With DD-PBE0 on HSE06 geometries, we obtain for La on Al's site in alpha-Al2O3 in R-3c (charge +2, spin 1, about C1 symmetry, nucleus: Al with 6 O at 1.84 to 1.98 Å, 1.88 Å from the atom with the most spin) (remark: the sign means little, as η is near 1) a ²⁷Al nuclear quadrupole coupling constant (NQCC) of 1.36 MHz.

Calculations on an interstitial oxygen atom in wurtzite aluminum nitride in P63mc (charge -1, spin 1/2, about Cs symmetry, nucleus: Al with 4 N at 1.91 to 1.96 Å and 1 O at 1.95 Å, 1.91 Å from the atom with the most spin, mean of 2 alike) with HSE06 (remark: this charge is never the stable one) yield a ²⁷Al nuclear quadrupole coupling constant (NQCC) of -5.45 MHz, a η of 0.21, an integrated spin magnetization in the atom's Voronoi volume of -0.002 electrons, an integrated s spin density inside the atomic PAW sphere of -0.001 electrons and a d-orbital spin population in the atom's PAW sphere of 0.001 electrons.